DFT results

Q: What does r2SCAN+rVV10 with HSE06 band edges give for Gd on Bi's site in Cs3Bi2Br9 (P-3m1) (in the growth that favours it most) (remark: further charges may be stable)?
A: The defect formation energy at the valence band maximum (q = 0) is 0.12 eV.

Task: estimate the r2SCAN with HSE06 band edges result for $\mathrm{V_{Se}}$ in Tb$_{3}$ONSe$_{2}$ (No. 12) (most favourable growth environment for this defect, position 4i, (x, y, z) = (0.37, 0, 0.53)) (remark: further charges may be stable).
Answer: defect formation energy at the valence band maximum (q = +1) -0.45 eV

Task: estimate the r2SCAN with HSE06 band edges result for $\mathrm{Li_{Mg}}$ in corundum-type Mg$_{4}$Ta$_{2}$O$_{9}$ (No. 165) (4d position, fractional coordinates 1/3, 2/3, 0.31, growth conditions that best promote this defect).
Answer: defect formation energy at the valence band maximum (q = +2) 1.44 eV

Task: estimate the r2SCAN+rVV10 with HSE06 band edges result for $\mathrm{Mn_{Mg}}$ in ordered Mg$_{0.25}$Cd$_{0.5}$Zn$_{0.25}$Te (No. 82) (at the chemical potential limit most favorable to the defect).
Answer: defect formation energy at the valence band maximum (q = +2) 0.59 eV, defect formation energy at the valence band maximum (q = +1) 0.13 eV and defect formation energy at the valence band maximum (q = 0) 0.05 eV

Q: What does r2SCAN with HSE06 band edges give for $\mathrm{W_{Nb}}$ in Sc$_{11}$Nb$_{3}$O$_{24}$ (No. 1) (1a (0.51, 0.32, 0.65), allowed μ$_{i}$ giving the lowest defect ΔH$_{f}$) (remark: further charges may be stable)?
A: The defect formation energy at the valence band maximum (q = +1) is -3.23 eV and the defect formation energy at the valence band maximum (q = 0) is 0.41 eV.

Task: estimate the r2SCAN with HSE06 band edges result for Al on Dy's site in Dy2O3 (Ia-3) (site 8a at 0 0 0, in the growth that favours it most) (remark: further charges may be stable).
Answer: defect formation energy at the valence band maximum (q = +3) 0.33 eV and defect formation energy at the valence band maximum (q = +2) 0.74 eV

Q: What does r2SCAN with HSE06 band edges give for $\mathrm{In_{i}}$ in In$_{6}$WO$_{12}$ (No. 148) (at the chemical potential limit most favorable to the defect)?
A: The defect formation energy at the valence band maximum (q = +3) is -5.57 eV.

Q: What does r2SCAN with HSE06 band edges give for Ge on B's site in Ca2SiB2O7 (P-421m) (in the growth that favours it most)?
A: The defect formation energy at the valence band maximum (q = +1) is -2.07 eV.

Task: estimate the r2SCAN with HSE06 band edges result for $\mathrm{W_{Tm}}$ in TmAcWO$_{6}$ (No. 149) (at the chemical potential limit most favorable to the defect) (remark: further charges may be stable).
Answer: defect formation energy at the valence band maximum (q = +3) -8.82 eV, defect formation energy at the valence band maximum (q = +2) -5.70 eV, defect formation energy at the valence band maximum (q = +1) -2.32 eV, defect formation energy at the valence band maximum (q = 0) 1.50 eV, defect formation energy at the valence band maximum (q = -1) 5.72 eV and defect formation energy at the valence band maximum (q = -2) 10.24 eV

Task: estimate the r2SCAN with HSE06 band edges result for Gd on Hg's site in Cu2HgSnS4 (I-42m) (in the growth that favours it most) (remark: further charges may be stable).
Answer: defect formation energy at the valence band maximum (q = +1) 0.72 eV and defect formation energy at the valence band maximum (q = 0) 1.41 eV

Q: What does r2SCAN with HSE06 band edges give for $\mathrm{Nb_{Ti}}$ in Ti$_{3}$GeO$_{8}$ (No. 21) (Wyckoff 4k, (x, y, z) = (0.25, 0.25, 0.75), lowest defect E$_{f}$ over the allowed chemical potential range) (remark: further charges may be stable)?
A: The defect formation energy at the valence band maximum (q = +1) is -3.14 eV.

Q: What does r2SCAN with HSE06 band edges give for interstitial Zn in MgZn3O4 (Pmn21) (in the growth that favours it most) (remark: further charges may be stable)?
A: The defect formation energy at the valence band maximum (q = +1) is 0.73 eV.

Q: What does r2SCAN with HSE06 band edges give for $\mathrm{Ba_{i}}$ in Ba$_{3}$In$_{2}$O$_{6}$ (No. 139) (at the chemical potential limit most favorable to the defect) (remark: further charges may be stable)?
A: The defect formation energy at the valence band maximum (q = +2) is -1.16 eV, the defect formation energy at the valence band maximum (q = +1) is 0.90 eV and the defect formation energy at the valence band maximum (q = 0) is 2.98 eV.

Task: estimate the r2SCAN with HSE06 band edges result for V on Al's site in BaAl(BO3)F2 (P-62c) (in the growth that favours it most).
Answer: defect formation energy at the valence band maximum (q = +2) -4.94 eV, defect formation energy at the valence band maximum (q = +1) -2.95 eV, defect formation energy at the valence band maximum (q = 0) 0.57 eV, defect formation energy at the valence band maximum (q = -1) 6.35 eV and defect formation energy at the valence band maximum (q = -2) 14.43 eV

Task: estimate the r2SCAN with HSE06 band edges result for $\mathrm{Al_{i}}$ in Li$_{3}$AlN$_{2}$ (No. 206) (at the chemical potential limit most favorable to the defect) (remark: further charges may be stable).
Answer: defect formation energy at the valence band maximum (q = +3) -3.45 eV and defect formation energy at the valence band maximum (q = +2) -0.19 eV

Task: estimate the r2SCAN with HSE06 band edges result for Nb on W's site in scheelite-type BaWO4 (I41/a) (in the growth that favours it most).
Answer: defect formation energy at the valence band maximum (q = +2) -0.13 eV, defect formation energy at the valence band maximum (q = 0) 1.89 eV and defect formation energy at the valence band maximum (q = -1) 3.75 eV

Task: estimate the r2SCAN with HSE06 band edges result for $\mathrm{Mn_{Mg}}$ in K$_{2}$MgH$_{4}$ (No. 139) (host decomposition products as atomic reservoirs).
Answer: defect formation energy at the valence band maximum (q = +1) -0.89 eV and defect formation energy at the valence band maximum (q = 0) 0.96 eV

Q: What does r2SCAN with HSE06 band edges give for Nb on Hf's site in Hf3O3N2 (Cmcm) (site 8f at 0 0.14 0.56, in the growth that favours it most) (remark: further charges may be stable)?
A: The defect formation energy at the valence band maximum (q = +1) is -1.55 eV, the defect formation energy at the valence band maximum (q = 0) is 1.65 eV, the defect formation energy at the valence band maximum (q = -1) is 5.21 eV, the defect formation energy at the valence band maximum (q = -2) is 9.38 eV and the defect formation energy at the valence band maximum (q = -3) is 13.51 eV.

Task: estimate the r2SCAN with HSE06 band edges result for Mg on Ga's site in Sr2LaGaO5 (Fmmm) (in the growth that favours it most).
Answer: defect formation energy at the valence band maximum (q = 0) 1.63 eV

Task: estimate the r2SCAN with HSE06 band edges result for $\mathrm{Ir_{Ta}}$ in B-Ta$_{2}$O$_{5}$ (at the chemical potential limit most favorable to the defect).
Answer: defect formation energy at the valence band maximum (q = +1) -0.27 eV

Task: estimate the r2SCAN with HSE06 band edges result for $\mathrm{F_{O}}$ in Nb$_{2}$O$_{5}$ (No. 1) (1a (0.86, 0.31, 0.41), allowed μ$_{i}$ giving the lowest defect ΔH$_{f}$) (remark: further charges may be stable).
Answer: defect formation energy at the valence band maximum (q = +1) -2.42 eV and defect formation energy at the valence band maximum (q = 0) 0.25 eV

Task: estimate the r2SCAN with HSE06 band edges result for Mg on Al's site in Ca2Al2Hf2O9 (Pbcn) (in the growth that favours it most).
Answer: defect formation energy at the valence band maximum (q = +2) 0.82 eV

Task: estimate the r2SCAN with HSE06 band edges result for $\mathrm{Fe_{Hf}}$ in Hf$_{2}$ON$_{2}$ (No. 1) (1a (0.04, 0.25, 0.78), allowed μ$_{i}$ giving the lowest defect ΔH$_{f}$) (remark: further charges may be stable).
Answer: defect formation energy at the valence band maximum (q = -4) 13.03 eV

Task: estimate the r2SCAN with HSE06 band edges result for $\mathrm{Al_{Zn}}$ in cubic spinel ZnIn$_{2}$O$_{4}$ (at the chemical potential limit most favorable to the defect) (remark: further charges may be stable).
Answer: defect formation energy at the valence band maximum (q = 0) 0.64 eV

Q: What does r2SCAN with HSE06 band edges give for $\mathrm{La_{Ba}}$ in BaZn$_{2}$O$_{3}$ (No. 71) (at the chemical potential limit most favorable to the defect) (remark: further charges may be stable)?
A: The defect formation energy at the valence band maximum (q = +1) is -1.38 eV and the defect formation energy at the valence band maximum (q = 0) is 1.77 eV.

Task: estimate the r2SCAN with HSE06 band edges result for $\mathrm{Fe_{Hf}}$ in ordered Sr$_{0.75}$Ca$_{0.25}$HfO$_{3}$ (No. 6) (2c position, (x, y, z) = (0.49, 0.25, 0.97), growth chemical potentials minimizing the defect's E$_{form}$).
Answer: defect formation energy at the valence band maximum (q = +1) -0.85 eV, defect formation energy at the valence band maximum (q = 0) 1.00 eV, defect formation energy at the valence band maximum (q = -1) 2.94 eV, defect formation energy at the valence band maximum (q = -2) 7.11 eV and defect formation energy at the valence band maximum (q = -3) 13.03 eV

Q: What does r2SCAN with HSE06 band edges give for Mg on Ca's site in rock-salt CaO (Fm-3m) (in the growth that favours it most)?
A: The defect formation energy at the valence band maximum (q = +1) is 0.47 eV.

Task: estimate the r2SCAN with HSE06 band edges result for P on N's site in gamma-Ge3N4 (Fd-3m) (in equilibrium with the phases into which the crystal would decompose) (remark: further charges may be stable).
Answer: defect formation energy at the valence band maximum (q = +4) -0.09 eV and defect formation energy at the valence band maximum (q = +3) 1.40 eV

Q: What does r2SCAN with HSE06 band edges give for Mn on In's site in In6MoO12 (R-3) (in the growth that favours it most)?
A: The defect formation energy at the valence band maximum (q = 0) is 0.33 eV.

Task: estimate the r2SCAN with HSE06 band edges result for F on S's site in La5O2NS4 (C2/m) (site 4i at 0.34 0 0.76, in the growth that favours it most) (remark: further charges may be stable).
Answer: defect formation energy at the valence band maximum (q = +1) -1.50 eV and defect formation energy at the valence band maximum (q = 0) 0.73 eV

Q: What does r2SCAN with HSE06 band edges give for $\mathrm{Ge_{Hf}}$ in Hf$_{3}$GeO$_{8}$ (No. 215) (at the chemical potential limit most favorable to the defect)?
A: The defect formation energy at the valence band maximum (q = +1) is 0.56 eV, the defect formation energy at the valence band maximum (q = 0) is 1.48 eV, the defect formation energy at the valence band maximum (q = -1) is 5.99 eV and the defect formation energy at the valence band maximum (q = -2) is 9.56 eV.

Task: estimate the r2SCAN with HSE06 band edges result for $\mathrm{Nb_{Mo}}$ in AgMoO$_{2}$(PO$_{4}$) (No. 14) (4e site at (0.38, 0.6, 0.13), most favorable growth conditions for the defect).
Answer: defect formation energy at the valence band maximum (q = +1) 1.72 eV, defect formation energy at the valence band maximum (q = 0) 1.73 eV and defect formation energy at the valence band maximum (q = -1) 2.93 eV